First-principles data

hcp Ru bicrystal boundary of symmetric tilt type, GB plane (30-32), tilt axis [1-210]
functional: PBEsol + Landauer transport
remark: the same calculation in r2SCAN missed its lab check
areal resistance: 0.689 fΩ m²
average electron reflection coefficient: 51.4 %
area-normalized Landauer conductance: 0.7466 ×10¹⁵ S/m²

one oxygen atom introduced into the amorphous Ir45Ta55 structure, no ZPVE, mean of per-cell values
functional: RPBE on rescaled r2SCAN geometries
remark: not checked against measurements; for H in metallic glasses such barriers are mostly above the measured ones; a learned potential made the glass
permeation activation energy (per atom, referenced to gas-phase triplet O2): -1.01 eV

amorphous In-Ga-O with In:Ga = 2:1, In atom (bonded to 5 O; 2.90 Å from the defect) at interstitial H (charge +1; as a hydroxyl; nearest metals Ga at 2.5 Å, Ga at 2.6 Å, In at 2.7 Å, In at 2.8 Å and In at 2.9 Å)
functional: r²SCAN
remark: not checked against measurements; a learned potential made the glass; without the cell's charged background, about 0.2 eV higher per unit of positive charge; with the core hole its sign may differ
ΔEB(In 1s, initial state) with respect to the pristine-film In average: -0.38 eV
initial-state chemical shift of the In 1s XPS binding energy from the same atom's defect-free value: -0.12 eV

clean GaN(0001) with a 2×2 Ga-adatom reconstruction, neutral Sn atom on Ga's site, A = 1.05 nm² per surface cell
functional: r2SCAN+rVV10
remark: the polar slab has an unscreened field
Bader charge of the Sn atom (in the top atomic layer (a site that bears an adatom)): 1.16 e
Bader charge of the Sn atom (in the top atomic layer (a threefold site)): 1.20 e
Bader charge of the Sn atom (in the third atomic layer): 2.04 e
Bader charge of the Sn atom (in the fifth atomic layer): 2.00 e

aluminum substituting for nickel at the Σ5 (210)[001] symmetric tilt grain boundary in fluorite NiSi2, substituting for Ni on the boundary plane, one solute atom per 1.30 nm²
functional: r²SCAN
remark: not checked against measurements
impurity segregation energy with respect to a substitutional lattice site in bulk NiSi2 (negative if bound): -1.32 eV

asymmetric 46.4° grain boundary (12 -11 5)/(16 -3 -5) (Σ29) in CsCl-type RhAl
functional: RPBE
remark: not checked against measurements
GB energy: 1.4 J/m^2

aqueous half-reaction [Co(NH3)4(H2O)2]³⁺ + e⁻ ⇌ [Co(NH3)4(H2O)2]²⁺
functional: ωB97M-V/SMD//B3LYP-D4 with 12 explicit outer waters
remark: the method's mean absolute error on like measurements is 0.19 V
standard-state reduction potential referenced to SHE: 0.80 V

rutile MgF2 (P42/mnm), Sc on Mg's site
functional: HSE
remark: this method missed its lab check
maximum stable charge state: 1 e
lower limit of the stable charge states: 0.00 e

a-SiO2 (4.1 F/nm²), etch step (*O)2SiF2 + CH3F(g) → (*O)SiF3 + *OCH3 (CH3F breaking the Si-O back bond), Si site with initial bond lengths Si-F 1.56, 1.58 Å and Si-O 1.60, 1.61 Å, breaking the 1.61 Å bond, 1.45 nm² cell
functional: r2SCAN+rVV10
remark: one patch of a glass that a learned potential made; one site of one small amorphous model; the surface is metastable, as it has a lower form
transition-state shift in the cell's outward dipole moment, referenced to the surface before the step: 0.26 e Å
Δμz per cell (surface with adsorbed products − initial surface, z pointing out of the surface): 0.04 e Å

amorphous Al2O3 with 7.2×10¹⁴ OH/cm², reaction O-H* + MoOCl4 → O-MoOCl3* + HCl at a full inhibitor layer of acetic acid (bound by AcOH + OH* → C2H3O2* + H2O; 5.4 per nm²), less one molecule per cell,, 1.11 nm² supercell, gas pressure 10 Pa
functional: transition-state theory on HSE06-D3(BJ)//r2SCAN+rVV10
remark: not checked against measurements; a surface atom is drawn up, over an unknown barrier; an unconfirmed saddle; one patch of a glass that a learned potential made; the reference layer relaxed to a lower form; the slab has a lower form; with estimated vibrations
Arrhenius activation energy for reaction from the adsorbed state (400 °C): 1.82 eV
lg(k/s⁻¹) for the reaction starting from the adsorbed state, 400 °C: -0.4
common logarithm of the rate coefficient for the reverse process (per second) at 400 °C: 10.3
log10 of the fraction of impinging molecules that react at 400 °C: -9.4

hexagonal La2O3 (No. 164), vanadium at the lanthanum position, minimum-energy configuration at every charge state
functional: DD-r2SCAN
remark: not checked against measurements
relaxation volume ΔV_rel of the +2 charge state, Fermi energy at the valence band edge: 4.5 Å3
relaxation volume in charge state +2 with the Fermi level at the conduction band minimum: 5.4 Å3
strain derivative of the defect formation energy, dE_f/dε, for biaxial tension in the (001) plane, q = +2, EF at the VBM: 207 meV/%
strain derivative of the defect formation energy under uniaxial tension along [100], charge state +2, Fermi level at the VBM: 40 meV/%

the gas-phase dissociative electron attachment e⁻ + ClOF → ClO⁻ + F
functional: PBE0-D3(BJ)//ωB97X-D3(BJ)
remark: not checked against measurements
thermochemical threshold at 0 K: -0.56 eV

unsupported 5-cation-layer Hf0.5Zr0.5O2 (001) slab cleaved from the antipolar Pbca phase, indices in the a, b, c = 10.0, 5.2, 5.1 Å setting, Hf/Zr alternating plane by plane, adsorbate-free
functional: r2SCAN on r2SCAN+rVV10 geometries
remark: not checked against measurements
surface energy per unit area (mean of both faces): 1.88 J/m^2
ΔE_tot w.r.t. the bulk P21/c phase: 658.1 meV per cation
ΔE_bulk of the parent phase relative to the m-phase (P21/c): 41.3 meV per cation
absolute electrostatic potential energy difference between the vacuum regions on either side of the slab: 0.00 eV

inward diffusive transport of O at the mixed Al–Co termination of CoAl(110), O areal density 1.5 nm⁻², from the energetically preferred site in the top 2.15 Å to that 2.15–4.3 Å below the surface
functional: RPBE + harmonic transition-state theory on rescaled rev-vdW-DF2 geometries and vibrations
remark: not checked against measurements
log₁₀ rate constant (s⁻¹) at 200 °C: 5.8
log₁₀ rate constant (s⁻¹) at 300 °C: 7.1
log₁₀ rate constant (s⁻¹) at 400 °C: 8.0

bare TiN(100), reaction Mo(cht)(CO)3 → C10H7MoO3* + H* (by C-H scission, on the surface's metal atoms; Mo(cht)(CO)3 = tricarbonyl(cycloheptatriene)molybdenum) at a full inhibitor layer of acetic acid (bound by AcOH → C2H3O2* + ½ H2; 5.6 per nm²), less one molecule per cell,, 1.78 nm² cell, gas at 10 Pa
functional: transition-state theory on rev-vdW-DF2//r2SCAN+rVV10
remark: not checked against measurements; assumes that the H is carried off; with estimated vibrations
log10 of the net rate per site in s⁻¹ at 150 °C, ignoring competing reactions: -21.7
log10 of the net rate per site in s⁻¹ at 250 °C, ignoring competing reactions: -18.1
log10 of the net rate per site in s⁻¹ at 350 °C, ignoring competing reactions: -15.7

amorphous 1:3:2 indium-gallium-zinc oxide, H atom (neighbours Ga at 1.57 Å (which has 3 O); nearest O at 2.54 and 2.74 Å) at interstitial H (charge -1; as H on metal; nearest metals Ga at 1.6 Å, Ga at 2.4 Å, Zn at 2.4 Å, Ga at 2.8 Å and Zn at 2.9 Å)
functional: HSE06 on r2SCAN geometries
remark: such values missed their lab check, which had only other elements; a learned potential made the glass; usually not the lowest form at this charge; includes a lasting rearrangement of the glass
C_Q(²H): 0.070 MHz
asymmetry parameter of the nuclear quadrupole interaction: 0.05